Calculated properties

an isolated pair of neutral Ru and Au atoms, lowest electronic state found, classical scattering by the repulsive part of the potential, by centre-of-mass energy | scalar-relativistic PBE0 (remark: not checked against measurements) | momentum-transfer cross section (at 100 eV): 5.21 Å² | momentum-transfer cross section (at 300 eV): 3.44 Å² | momentum-transfer cross section (at 1000 eV): 2.04 Å² | momentum-transfer cross section (at 3000 eV): 1.15 Å²
isolated slab of 4 cation layers cleaved from bulk rutile GeO₂ (P42/mnm) along the (110) plane, 2×1 supercell, 2 × (NH substituted for O) per 36 Å² cell on each surface | LDA on r2SCAN+rVV10 geometries (remark: not checked against measurements) | surface energy (mean of both faces, relative to the crystal and free NH3 and H2O at 0 K): 1.32 J/m2 | energy relative to the bulk rutile (P42/mnm) phase and free NH3 and H2O at 0 K: 368.5 meV per cation | energy change from the bare film (per O replaced by NH, taking up NH3 and giving off H2O, negative if favorable): 0.048 eV
RbCu₄S₃ (space group P4/mmm), structure optimized with r2SCAN | r2SCAN + Boltzmann transport with a constant relaxation time (remark: this method missed its lab check on Hall coefficients for a constant mean free path; so anisotropic that a polycrystal's value can lie far from the mean) | ordinary weak-field Hall coefficient at 295 K (negative if electron-like) (field along a): 7.66 ×10⁻¹⁰ m³/C | ordinary weak-field Hall coefficient at 295 K (negative if electron-like) (field along c): 3.88 ×10⁻¹⁰ m³/C | ordinary weak-field Hall coefficient at 295 K (negative if electron-like) (averaged over directions): 6.40 ×10⁻¹⁰ m³/C
low-density amorphous structure of InGaZnO₄ at 4.75 grams per cubic centimetre, O atom (bonded to 1 In and 2 Zn at 1.92 to 2.12 Å), defect-free, melt-quenched sample 6 | LAK on r2SCAN geometries (remark: such values missed their lab check; a learned potential made the glass) | quadrupole coupling C_Q of ¹⁷O: 4.32 MHz